We ran r2SCAN+SOC + Boltzmann transport with a constant relaxation time on YPt2Si2 (I4/mmm) (r2SCAN structure) (remark: the same calculation in r2SCAN missed its lab check on Hall coefficients for a constant mean free path) and found that its ordinary RH (B ∥ a, B → 0, 295 K) is 2.07 ×10⁻¹⁰ m³/C, its RH (ordinary, B → 0, B ∥ c, T = 295 K, negative if electron-like) is -1.10 ×10⁻¹⁰ m³/C and its orientation-averaged normal Hall coefficient at 295 K (low field, negative for n-type conduction) is 1.01 ×10⁻¹⁰ m³/C.
We ran r2SCAN + Boltzmann transport with a constant mean free path on Y₃WB₇ (Cmcm) (at the r2SCAN equilibrium geometry, lattice constants ordered a < c < b) (remark: this method missed its lab check; the bands' parts of the mean Hall coefficient nearly cancel, so unequal scattering could change even its sign) and found that its ordinary RH (B ∥ a, B → 0, 295 K) is -25.2 ×10⁻¹⁰ m³/C, its ordinary RH (B ∥ b, B → 0, 295 K) is -53.5 ×10⁻¹⁰ m³/C, its RH (ordinary, B → 0, B ∥ c, T = 295 K, negative if electron-like) is -3.52 ×10⁻¹⁰ m³/C and its orientation-averaged normal Hall coefficient at 295 K (low field, negative for n-type conduction) is -27.4 ×10⁻¹⁰ m³/C.
When CrB-type HfNi (at the r2SCAN equilibrium geometry, lattice constants ordered a < c < b) is calculated with r2SCAN + Boltzmann transport with a constant mean free path (remark: this method missed its lab check; a component's sign depends on the scattering that is assumed; the bands' parts of the mean Hall coefficient nearly cancel, so unequal scattering could change even its sign), the ordinary RH (B ∥ a, B → 0, 295 K) is -0.715 ×10⁻¹⁰ m³/C, the ordinary RH (B ∥ b, B → 0, 295 K) is 0.859 ×10⁻¹⁰ m³/C, the RH (ordinary, B → 0, B ∥ c, T = 295 K, negative if electron-like) is -1.15 ×10⁻¹⁰ m³/C and the orientation-averaged normal Hall coefficient at 295 K (low field, negative for n-type conduction) is -0.334 ×10⁻¹⁰ m³/C.
When monoclinic tantalum trisulfide (r²SCAN meta-GGA geometry, axes labelled c, a, b from longest to shortest) is calculated with LAK + Boltzmann transport with a constant relaxation time (remark: the same calculation in r2SCAN missed its lab check on Hall coefficients for a constant mean free path; without dispersion, so weakly bound layers or chains may lie too far apart; a component's sign depends on the scattering that is assumed; so anisotropic that a polycrystal's value can lie far from the mean; numerically unsure, as it hardly conducts in one direction), the orientation-averaged normal Hall coefficient at 295 K (low field, negative for n-type conduction) is -21.4 ×10⁻¹⁰ m³/C.
When LiPd (P-6m2) (r2SCAN-optimized geometry) is calculated with r2SCAN + Boltzmann transport with a constant relaxation time (remark: this method missed its lab check on Hall coefficients for a constant mean free path; so anisotropic that a polycrystal's value can lie far from the mean), the ordinary RH (B ∥ a, B → 0, 295 K) is -1.30 ×10⁻¹⁰ m³/C, the RH (ordinary, B → 0, B ∥ c, T = 295 K, negative if electron-like) is -1.86 ×10⁻¹⁰ m³/C and the orientation-averaged normal Hall coefficient at 295 K (low field, negative for n-type conduction) is -1.49 ×10⁻¹⁰ m³/C.
When CaGaGe (P6₃/mmc) (r2SCAN-optimized geometry) is calculated with r2SCAN + Boltzmann transport with a constant mean free path (remark: this method missed its lab check; the mean Hall coefficient's sign depends on the scattering that is assumed; the bands' parts of the mean Hall coefficient nearly cancel, so unequal scattering could change even its sign; so anisotropic that a polycrystal's value can lie far from the mean), the ordinary RH (B ∥ a, B → 0, 295 K) is -14.3 ×10⁻¹⁰ m³/C, the RH (ordinary, B → 0, B ∥ c, T = 295 K, negative if electron-like) is 19.4 ×10⁻¹⁰ m³/C and the orientation-averaged normal Hall coefficient at 295 K (low field, negative for n-type conduction) is -3.05 ×10⁻¹⁰ m³/C.
We ran PBEsol + Boltzmann transport with a constant relaxation time on NbSn₂ (Fddd) (crystal structure from r²SCAN, cell edges a, b, c in order of increasing length) (remark: the same calculation in r2SCAN missed its lab check on Hall coefficients for a constant mean free path; a component's sign depends on the scattering that is assumed) and found that its ordinary RH (B ∥ a, B → 0, 295 K) is -7.83 ×10⁻¹⁰ m³/C, its ordinary RH (B ∥ b, B → 0, 295 K) is -5.93 ×10⁻¹⁰ m³/C, its RH (ordinary, B → 0, B ∥ c, T = 295 K, negative if electron-like) is -3.69 ×10⁻¹⁰ m³/C and its orientation-averaged normal Hall coefficient at 295 K (low field, negative for n-type conduction) is -5.81 ×10⁻¹⁰ m³/C.
We ran HSE06 + Boltzmann transport with a constant mean free path on scandium monogermanide (ScGe) (Cmcm) (r²SCAN geometry, c < a < b setting) (remark: the same calculation in r2SCAN missed its lab check; so anisotropic that a polycrystal's value can lie far from the mean) and found that its ordinary RH (B ∥ a, B → 0, 295 K) is -0.656 ×10⁻¹⁰ m³/C, its ordinary RH (B ∥ b, B → 0, 295 K) is 1.76 ×10⁻¹⁰ m³/C, its RH (ordinary, B → 0, B ∥ c, T = 295 K, negative if electron-like) is 6.71 ×10⁻¹⁰ m³/C and its orientation-averaged normal Hall coefficient at 295 K (low field, negative for n-type conduction) is 2.60 ×10⁻¹⁰ m³/C.
When LaNi₂Al₃ (Cmcm) (r2SCAN-optimized geometry, lattice parameters a > b > c) is calculated with HSE06 + Boltzmann transport with a constant relaxation time (remark: the same calculation in r2SCAN missed its lab check on Hall coefficients for a constant mean free path; the mean Hall coefficient's sign depends on the scattering that is assumed), the ordinary RH (B ∥ a, B → 0, 295 K) is 4.67 ×10⁻¹⁰ m³/C, the ordinary RH (B ∥ b, B → 0, 295 K) is 3.46 ×10⁻¹⁰ m³/C, the RH (ordinary, B → 0, B ∥ c, T = 295 K, negative if electron-like) is -5.16 ×10⁻¹⁰ m³/C and the orientation-averaged normal Hall coefficient at 295 K (low field, negative for n-type conduction) is 0.989 ×10⁻¹⁰ m³/C.
We ran r2SCAN+SOC + Boltzmann transport with a constant mean free path on zirconium dodecaboride (ZrB₁₂) (Fm-3m) (r2SCAN-optimized geometry) (remark: the same calculation in r2SCAN missed its lab check) and found that its ordinary low-field Hall coefficient RH at 295 K (negative for electrons) is -2.30 ×10⁻¹⁰ m³/C.
When BaPtSn3 (I4mm) (r2SCAN structure) is calculated with HSE06 + Boltzmann transport with a constant mean free path (remark: the same calculation in r2SCAN missed its lab check), the ordinary RH (B ∥ a, B → 0, 295 K) is 0.411 ×10⁻¹⁰ m³/C, the RH (ordinary, B → 0, B ∥ c, T = 295 K, negative if electron-like) is 6.28 ×10⁻¹⁰ m³/C and the orientation-averaged normal Hall coefficient at 295 K (low field, negative for n-type conduction) is 2.37 ×10⁻¹⁰ m³/C.
When Li₂AuSb (F-43m) (r2SCAN-optimized geometry) is calculated with r2SCAN+SOC + Boltzmann transport with a constant mean free path (remark: the same calculation in r2SCAN missed its lab check; the lattice has imaginary phonons at 295 K in one or more functionals), the ordinary low-field Hall coefficient RH at 295 K (negative for electrons) is -95.1 ×10⁻¹⁰ m³/C.
We ran r2SCAN + Boltzmann transport with a constant mean free path on Mg₂Ir₅B₂As (P4/mbm) (r2SCAN-optimized geometry) (remark: this method missed its lab check; may not be converged; the bands' parts of the mean Hall coefficient nearly cancel, so unequal scattering could change even its sign; so anisotropic that a polycrystal's value can lie far from the mean) and found that its ordinary RH (B ∥ a, B → 0, 295 K) is 2.08 ×10⁻¹⁰ m³/C, its RH (ordinary, B → 0, B ∥ c, T = 295 K, negative if electron-like) is -5.39 ×10⁻¹⁰ m³/C and its orientation-averaged normal Hall coefficient at 295 K (low field, negative for n-type conduction) is -0.408 ×10⁻¹⁰ m³/C.
When Pt₅SiSb (P4/mmm) (r2SCAN-optimized geometry) is calculated with HSE06 + Boltzmann transport with a constant relaxation time (remark: the same calculation in r2SCAN missed its lab check on Hall coefficients for a constant mean free path), the ordinary RH (B ∥ a, B → 0, 295 K) is -1.04 ×10⁻¹⁰ m³/C, the RH (ordinary, B → 0, B ∥ c, T = 295 K, negative if electron-like) is 1.11 ×10⁻¹⁰ m³/C and the orientation-averaged normal Hall coefficient at 295 K (low field, negative for n-type conduction) is -0.325 ×10⁻¹⁰ m³/C.
We ran PBEsol + Boltzmann transport with a constant mean free path on monoclinic Nb₆C₅ (C2/m) (r²SCAN geometry, c < a < b setting) (remark: the same calculation in r2SCAN missed its lab check) and found that its orientation-averaged normal Hall coefficient at 295 K (low field, negative for n-type conduction) is -2.41 ×10⁻¹⁰ m³/C.
We ran r2SCAN+SOC + Boltzmann transport with a constant relaxation time on CaPd₃O₄ (Pm-3n) (r2SCAN-optimized geometry) (remark: the same calculation in r2SCAN missed its lab check on Hall coefficients for a constant mean free path; it has a gap, or nearly one, in some functional, so may be no metal) and found that its ordinary low-field Hall coefficient RH at 295 K (negative for electrons) is -5.34 ×10⁻¹⁰ m³/C.
We ran r2SCAN + Boltzmann transport with a constant relaxation time on hexagonal hafnium diboride (r2SCAN-optimized geometry) (remark: this method missed its lab check on Hall coefficients for a constant mean free path) and found that its ordinary RH (B ∥ a, B → 0, 295 K) is -20.1 ×10⁻¹⁰ m³/C, its RH (ordinary, B → 0, B ∥ c, T = 295 K, negative if electron-like) is -11.7 ×10⁻¹⁰ m³/C and its orientation-averaged normal Hall coefficient at 295 K (low field, negative for n-type conduction) is -17.3 ×10⁻¹⁰ m³/C.
When MoSn₂ (P6₂22) (r2SCAN-optimized geometry) is calculated with LAK + Boltzmann transport with a constant mean free path (remark: the same calculation in r2SCAN missed its lab check; so anisotropic that a polycrystal's value can lie far from the mean), the ordinary RH (B ∥ a, B → 0, 295 K) is 13.2 ×10⁻¹⁰ m³/C, the RH (ordinary, B → 0, B ∥ c, T = 295 K, negative if electron-like) is -9.30 ×10⁻¹⁰ m³/C and the orientation-averaged normal Hall coefficient at 295 K (low field, negative for n-type conduction) is 5.71 ×10⁻¹⁰ m³/C.
When RbAu5 (P6/mmm) (r2SCAN structure) is calculated with r2SCAN+SOC + Boltzmann transport with a constant mean free path (remark: the same calculation in r2SCAN missed its lab check; a component's sign depends on the scattering that is assumed), the ordinary RH (B ∥ a, B → 0, 295 K) is -0.288 ×10⁻¹⁰ m³/C, the RH (ordinary, B → 0, B ∥ c, T = 295 K, negative if electron-like) is -2.95 ×10⁻¹⁰ m³/C and the orientation-averaged normal Hall coefficient at 295 K (low field, negative for n-type conduction) is -1.18 ×10⁻¹⁰ m³/C.
We ran HSE06 + Boltzmann transport with a constant mean free path on NiAs-type RhBi (P6₃/mmc) (r2SCAN-optimized geometry) (remark: the same calculation in r2SCAN missed its lab check; the lattice has imaginary phonons at 295 K in one or more functionals; the mean Hall coefficient's sign depends on the scattering that is assumed) and found that its ordinary RH (B ∥ a, B → 0, 295 K) is 0.107 ×10⁻¹⁰ m³/C, its RH (ordinary, B → 0, B ∥ c, T = 295 K, negative if electron-like) is 0.528 ×10⁻¹⁰ m³/C and its orientation-averaged normal Hall coefficient at 295 K (low field, negative for n-type conduction) is 0.248 ×10⁻¹⁰ m³/C.
When Pt₇Cu (Fm-3m) (r2SCAN-optimized geometry) is calculated with r2SCAN + Boltzmann transport with a constant relaxation time (remark: this method missed its lab check on Hall coefficients for a constant mean free path; the mean Hall coefficient's sign depends on the scattering that is assumed), the ordinary low-field Hall coefficient RH at 295 K (negative for electrons) is -0.713 ×10⁻¹⁰ m³/C.
When Hf2Ag (I4/mmm) (r2SCAN structure) is calculated with LAK + Boltzmann transport with a constant mean free path (remark: the same calculation in r2SCAN missed its lab check), the ordinary RH (B ∥ a, B → 0, 295 K) is 5.87 ×10⁻¹⁰ m³/C, the RH (ordinary, B → 0, B ∥ c, T = 295 K, negative if electron-like) is 2.96 ×10⁻¹⁰ m³/C and the orientation-averaged normal Hall coefficient at 295 K (low field, negative for n-type conduction) is 4.90 ×10⁻¹⁰ m³/C.
We ran r2SCAN+SOC + Boltzmann transport with a constant mean free path on Ni₂Ta₉S₆ (P-62m) (r2SCAN-optimized geometry) (remark: the same calculation in r2SCAN missed its lab check; so anisotropic that a polycrystal's value can lie far from the mean) and found that its ordinary RH (B ∥ a, B → 0, 295 K) is -4.03 ×10⁻¹⁰ m³/C, its RH (ordinary, B → 0, B ∥ c, T = 295 K, negative if electron-like) is -71.3 ×10⁻¹⁰ m³/C and its orientation-averaged normal Hall coefficient at 295 K (low field, negative for n-type conduction) is -26.4 ×10⁻¹⁰ m³/C.
When CaCdGe (P-62m) (r2SCAN-optimized geometry) is calculated with PBEsol + Boltzmann transport with a constant mean free path (remark: the same calculation in r2SCAN missed its lab check; a component's sign depends on the scattering that is assumed), the ordinary RH (B ∥ a, B → 0, 295 K) is -45.6 ×10⁻¹⁰ m³/C, the RH (ordinary, B → 0, B ∥ c, T = 295 K, negative if electron-like) is -53.3 ×10⁻¹⁰ m³/C and the orientation-averaged normal Hall coefficient at 295 K (low field, negative for n-type conduction) is -48.2 ×10⁻¹⁰ m³/C.